First-principles data

Q: What does PBEsol ΔSCF on r2SCAN+rVV10 geometries give for a surface Zr atom (bonded to 6 O, and to I of the adsorbate; 1.3 Å below the adsorbate-free surface's top heavy atom) beside reacted HI (split into I (on Zr) and H (on O)) on ZrO2(-111) (monoclinic, clean surface) (adsorbate coverage of 0.75 per nm²) (remark: its lab check passed, but had no case like this; its calibration, in a metal, may not carry over; other products may be lower; less sure for a transition metal in a compound)?
A: The Zr 3d5/2 core ionization energy (relative to the vacuum level of the surface with no adsorbate, calibrated using one experimental peak) is 186.37 eV.